| Crystal | Symmetry | Case | Theory | Remark | Result |
|---|---|---|---|---|---|
| rhombohedral Zr₂HfAl₄C₆ (0001) | R-3m, No. 166 | 16.3 Å thick film | HSEsol | - | DOS within ~0.2 eV of EF 0.128 states/eV per atom |
| orthorhombic barium chromate (001) | Cmcm, No. 63 | 7.9 Å thick film | PBEsol | - | specific surface energy 0.23 J/m² |
| PtCo₂ | - | slab cut parallel to the (001) plane, about 11 Å thick, with iron in place of the outermost cobalt | r2SCAN | - | work function Φ 4.92 eV |
| ordered PtS₀.₅Se₁.₅ | - | two-dimensional crystal | HISS+SOC | - | ionization energy 6.41 eV |
| Heusler InCu₂Ti | Fm-3m, No. 225 | neutral Cu vacancy, 32-atom simulation cell, with respect to the elemental phases | MACE-MPA-0 (machine-learned potential) | - | formation energy E_f 0.58 eV |
| tetragonal InLaMg₂Si (100) | I4mm, No. 107 | 6.6 Å thick film | PBEsol | doubtful | DOS within ~0.2 eV of EF 0.830 states/eV per atom |
| hexagonal ordered Ba₀.₅Sr₀.₅Au₃Ga₂ | P6/mmm, No. 191 | - | TM | doubtful: it includes the strain energy of another functional's geometry | E_form -0.42 eV per atom |
| BeHg2Te3 | Cmc21 | (100) surface, 13.1 Å film | PBEsol | - | ionization energy 5.00 eV |
| trigonal PtHf₆Te₂ | P31m, No. 157 | - | PBEsol | - | DOS within ~0.4 eV of EF 0.602 states/eV per atom |
| tetragonal Mo₄Ta₃Ti | P4/mmm, No. 123 | substitutional Hf impurity at the Ta site (site 2 of 3), site fraction 1/12 | BEEF-vdW | - | DOS within ~0.4 eV of EF 1.116 states/eV per atom |
| rhombohedral PdPt₃Se₈ | R-3m, No. 166 | - | r²SCAN+D3(BJ)-ATM | - | DOS within ~0.4 eV of EF 0.122 states/eV per atom |
| rhombohedral FeV₃Ti₂ | R-3m, No. 166 | substitutional Nb impurity at the Ti site, 12.5% Nb-doped | LDA | - | DOS within ~0.4 eV of EF 0.981 states/eV per atom |
| monoclinic Al₃LaO₆ (001) | C2/c, No. 15 | 10.9 Å thick film | HSE06 | - | ionization energy 6.89 eV |
| tetragonal Zr₂YN₃ | I4/mmm, No. 139 | - | r²SCAN+D3(BJ) | - | V/N 12.7 A^3/atom |
| monoclinic ReMoS₄ | Cm, No. 8 | two-dimensional crystal, 1-layer-thick film | PET-OMAD-S (machine-learned potential) | doubtful: it includes the strain energy of another functional's geometry | E_form -0.69 eV per atom |
| Mo2BC | Cmcm | - | r2SCAN | - | V/N 10.3 A^3/atom |